trigonal ordered Sn₀.₅Si₀.₅O₂ (#150) | PBE0@PBE | calculated band gap: 4.80 eV
orthorhombic Ge₂CO₆ (#21), at the lattice parameters of Si₂CO₆ | DFT (r2SCAN) | calculated band gap: 4.95 eV
monoclinic ordered W₀.₅Mo₀.₅O₃ (#11), (001)-plane biaxial strain: +2.25% | DFT (LDA) | calculated band gap: 1.35 eV
trigonal Ge₂As₂Te₅ (#164), under 2 GPa | GW (G0W0@PBE) | calculated band gap: 0.20 eV
orthorhombic ordered Cd₀.₁Zn₀.₉ (#38), (001)-plane biaxial strain: +1.5% | DFT (PBEsol) | calculated band gap: 0.00 eV
Mo₂ReS₆, isolated sheet | rSCAN | calculated band gap: 0.00 eV
monoclinic SnGe₃HfSiAs₈ (#6) | WC | calculated band gap: 0.00 eV
tetragonal IrMn (#123), ε = +3% along [110], all other strain components zero | DFT (PBE) | calculated band gap: 0.00 eV